Calculated properties

Crystal  Case  Functional  Remark  Result
Ru(acac)(CO)2 adsorbed on Ru/Si-terminated CsCl-type RuSi(110)  acac: acetylacetonate  rev-vdW-DF2  -  largest Ru-C bond length inside the adsorbate 2.00 Å
amorphous SiO2 with 4.1 OH per nm²  reaction O-H* + O-Ru(C5H5)* → (O)2Ru* + CpH (later ligand exchange; following O-H* + RuCp2 → O-Ru(C5H5)* + CpH; the grafted Ru is bonded to one O and one OH of the surface), 1.45 nm² cell  HSE06-D3(BJ)//r2SCAN+rVV10  r2SCAN+rVV10 missed its lab check on barriers; a spin crossing wasn't calculated; may be largely strain; one patch of a glass that a learned potential made  forward activation energy 1.27 eV; reverse reaction barrier relative to the adsorbed product state 0.30 eV; energetic span δE, max(Ej − Ei) with state j after state i, desorption included 3.63 eV
O vacancy at the 180° domain wall on (100) in polar orthorhombic (Pca2₁) ZrO2  with the tetragonal pattern reversed and the polar layers in register, charge +2, defect at (0.25, 0.75, 0.25) of the non-polar parent's cell, 3-fold O site, one defect per 51 Å² of wall  r2SCAN on r2SCAN+rVV10 geometries  not checked against measurements; the wall slides freely from some places; the wall is held partway through a step, so it depends on the defects' spacing; uncorrected for its images' field, which can attract the wall  defect–domain-wall binding energy (positive = attractive) 1.110 eV
gas-phase reaction ZrCp2(OEt)2 → ZrCp2(OEt) + OEt  -  a collision-limit estimate on ωB97M-V//PBE0-D3(BJ)  not checked against measurements  upper bound on log10(k∞/s⁻¹) at 200 °C -22.1; upper bound on log10(k∞/s⁻¹) at 300 °C -14.6; upper bound on log10(k∞/s⁻¹) at 400 °C -9.3
reaction Ru(cymene)(chd)* → Ru(cymene)* + chd* on Ru(10-15)  chd: 1,3-cyclohexadiene, cymene: p-cymene  rev-vdW-DF2  this method puts whole depositions too far uphill  reaction energy with each species adsorbed separately -0.77 eV
initially bare bixbyite In2O3(111), after replacing 1.7 O per nm² by S  reaction O(surface) + H2S(g) → S(surface) + H2O(g), surface unit cell of 1.78 nm²  HSE06//r2SCAN+rVV10  not checked against measurements  coverage-averaged reaction energy, 0 → this coverage -1.41 eV; mean energy of reaction for raising the coverage from 0.6 per nm² to this value -1.37 eV
NiI adsorbed on the Si-terminated NiSi2(111) surface  -  optB88-vdW//rev-vdW-DF2  the same calculation in rev-vdW-DF2 missed its lab check  formation energy with Ni(s), HI(g) and H2(g) as reference states -1.73 eV
amorphous TiO2 surface bearing 4.1 OH groups per nm²  reaction O-H* + Hf(MeCp)2Me2 → O-Hf(MeCp)Me2* + MeCpH (Hf(MeCp)2Me2 = dimethylbis(methylcyclopentadienyl)hafnium), 1.46 nm² surface unit cell  HSE06-D3(BJ)//r2SCAN+rVV10  not checked against measurements; one patch of a glass that a learned potential made  reaction energy to the fully separated products, referenced to the separated reactants -0.73 eV
In-site-doped InP (F-43m) with 6.1×10²⁰ Si atoms per cm³ (3.12% of that sublattice)  neutral dopants in a periodic supercell, lattice constants fixed at the undoped r2SCAN+rVV10 values, without SOC  LAK on r2SCAN geometries  not checked against measurements  dopant-induced VB edge shift (host-core reference) -0.056 eV; spectral weight retained by the valence band edge 96 %; atom-projected weight of Si at the valence band edge EV 0.3 %; change in CBM energy due to doping, with the host atom cores as reference -0.152 eV; conduction-band-edge spectral weight after doping 87 %; projection of the CBM state onto Si 3.7 %
diffusion of the interstitial O along the (211) twin boundary in C11b WSi2  -  RPBE  not checked against measurements  Em along [1-20] 1.14 eV; Em along [21-5] 1.14 eV; lowest activation energy for migration along the boundary minus that in the bulk 0.26 eV; migration barrier in the easiest direction minus the bulk's, plus the segregation energy -1.86 eV
sapphire (aluminum(III) oxide)  silicon interstitial (Si_i), +4 charge state, 1 × 10²⁰ defects per cm³, excluding scattering by free carriers, isotropic average  HSE06 (partly with r2SCAN force constants) + T-matrix and Boltzmann transport  the same calculation in r2SCAN missed its lab check on dopants that give free carriers; the defect's scattering is probably a little low  κL at 200 K 43.8 W/m-K; κL at 400 K 20.1 W/m-K; κL at 600 K 13.9 W/m-K
isolated neutral Tc–I atom pair  energy: CM frame, scattering: classical, potential: repulsive part, state: lowest found  scalar-relativistic CCSD(T)  not checked against measurements  σm at 100 eV 5.57 Å²; σm at 300 eV 3.56 Å²; σm at 1000 eV 1.95 Å²; σm at 3000 eV 1.06 Å²
a-Si3N4 slab terminated by NH2 (4.3 nm⁻²) and NH (4.3 nm⁻²)  (cyclopentadienyl)tris(dimethylamido)hafnium adsorbed on a full inhibitor layer of CF3COOH (bound by CF3COOH + NH2* → C2O2F3* + NH3; 3.4 per nm²), 1.16 nm² slab cell, gas phase at 10 Pa  transition-state theory on HSE06-D3(BJ)//r2SCAN+rVV10  not checked against measurements; one patch of a glass that a learned potential made; the slab has a lower form; with estimated vibrations  log10 θ_mol,eq (fractional, non-reactive) at 250 °C -10.4
In-Ga-Zn oxide (amorphous, 1:3:6 metal atomic ratio)  Zn atom (bonded to 5 O; 3.62 Å from the defect) at an O vacancy holding one H (charge +1; as H on metal; the missing O was bonded to 1 Ga and 2 Zn; nearest metals Ga at 1.8 Å, Zn at 1.9 Å, Zn at 2.3 Å, Zn at 2.6 Å and Ga at 3.3 Å)  r2SCAN meta-GGA  not checked against measurements; a learned potential made the glass; without the cell's charged background, about 0.2 eV higher per unit of positive charge; with the core hole its sign may differ  initial-state chemical shift of the Zn 1s binding energy from its mean in the defect-free film -0.24 eV; ΔEB(Zn 1s, initial state) with respect to the same site in the defect-free cell 0.05 eV
dissociative electron attachment to gas-phase CHF2OCH3 yielding rearranged CH3OCF2⁻ and H  parent molecule: difluoromethyl methyl ether  r2SCAN-D4//ωB97X-D3(BJ)  not checked against measurements  Eth (thermochemical, 0 K) 0.34 eV
Si28B6P4O75 model of BPSG with three B and two P for every 14 Si  reaction P-O + H2O → P-OH + H-O of one molecule with one P-O bond, single site picked for low TS energy, d(P–O) = 1.57 Å, attacked P coordination 4 O, leaving O coordination 1 P + 1 Si, ∠P–O–Si = 128°  r2SCAN on r2SCAN+rVV10 geometries  barely checked against measurements; the glass is a bond-switching model; probably about 0.2 eV too low, to judge by coupled cluster on molecules; the highest of 2 saddles; the H passes by way of another atom; a higher saddle may lie on the way  transition-state energy relative to the gas-phase molecule and pristine glass 0.97 eV; reaction barrier measured from the molecule's most stable state beside the bond 1.33 eV
gas-phase abstraction Al(N(CH3)2)3 + OH → Al(CH3NCH2)(N(CH3)2)2 + H2O  -  ωB97M-V//ωB97X-D3(BJ)  -  molar reaction enthalpy ΔrH at T = 298 K -112.8 kJ/mol; reaction Gibbs free energy (T = 100 °C, p = 1 bar) -123.2 kJ/mol; reaction Gibbs free energy (T = 200 °C, p = 1 bar) -126.3 kJ/mol; reaction Gibbs free energy (T = 300 °C, p = 1 bar) -129.4 kJ/mol; reaction Gibbs free energy (T = 400 °C, p = 1 bar) -132.6 kJ/mol
amorphous InGaZnO4 of low density (5.53 g/cm³)  O atom (bonded to 3 In; 3.22 Å from the defect) at an O vacancy (charge 0; the missing O was bonded to 3 In and 1 Ga; nearest metals In at 1.5 Å, Ga at 1.8 Å, In at 2.6 Å, In at 2.7 Å and Ga at 3.2 Å)  r2SCAN meta-GGA  such values missed their lab check; a learned potential made the glass; includes a lasting rearrangement of the glass  oxygen-17 quadrupolar coupling C_Q 2.90 MHz; electric field gradient asymmetry parameter 0.66
heavily doped Ge (Fd-3m) with Bi substituting for 1.56% of the host atoms (6.8×10²⁰ cm⁻³)  periodic dopants in the neutral charge state, undoped r2SCAN lattice vectors, spin-orbit effects omitted, bottom of the conduction band taken at L  HSE06 on r2SCAN geometries  not checked against measurements  band velocity at the Fermi surface normalized to the undoped band's (corrected for the dopant array's band folding) 0.98; unfolded spectral weight at the Fermi level 91 %; Bi band character at EF 6.8 %; replaced-atom character of the undoped band at the Fermi surface 1.6 %
gas-phase dissociative electron attachment e⁻ + CH2(SiMe3)2 → (CH3)3SiCH2Si(CH2)(CH3)2 + H⁻  parent molecule: bis(trimethylsilyl)methane  B2GP-PLYP-D3(BJ)//ωB97X-D3(BJ)  not checked against measurements  Eth (thermochemical, 0 K) 3.70 eV
amorphous LuSi  melt-quenched, atoms at rest  LDA + Kubo-Greenwood on PBEsol geometries  the same calculation in r2SCAN missed its lab check on glasses; a learned potential made the glass  electrical resistivity in the T → 0 limit 241 μΩ·cm
near-interface V_N in a SiO2/Si3N4 stack  5.0 Å from interface 2 in a-Si3N4, coordinated by 3 Si  TASK  one site in one model; a metastable level in HSE06; the glass itself may hold the carrier; the same calculation in HSE06 missed its lab check  (0/-1) charge transition level above the a-Si3N4 VBM 0.33 eV
planar-constrained hexagonal h-GaN with 33.3% of the cations replaced by Ca and 16.7% by Ta  zero external stress, random alloy modelled by one Ga24Ca16Ta8N48 SQS  DFT-LDA  not checked against measurements  ΔE vs. wurtzite (B4) 93.2 meV per formula unit
ZnF2(110) facet  ligand transfer F* + SiCl2(CH3)2 → Cl* + SiFCl(CH3)2, which hands Cl to a top Zn atom (originally bonded to 5 F), surface unit cell of 1.65 nm²  r2SCAN+rVV10  -  length of the newly formed Cl-Zn bond in the product 2.55 Å